We ran rigid-ion Morse (force field) on tetragonal calcium titanium trioxide (ε$_{biax}$ = +2.4% in the (001) plane, all other strains zero) and found that its energy relative to the unstrained cell is 14.60 meV/atom and its mean in-plane stress, positive in tension is 8.127 GPa.